Crystal  System  Functional  Remark  Harmonic frequency [cm⁻¹]
hydroxylated (-111) face of monoclinic-phase HfO2 with singly coordinated OH at 2.3 nm⁻² and bridging OH at 2.3 nm⁻²  band of the Si-N stretch of N bonded to two C, Hf and Si (mixed with the symmetric Si-C stretch of CH3 bonded to Si; one mode per cell) at the reacting site after the step O-H* + SiMe2(NMe2)2 → O-SiMe2(NMe2)* + HNMe2, slab model with a cell area of 1.3 nm²  rev-vdW-DF2  such values missed their lab check in r2SCAN+rVV10; the product may have lower forms  583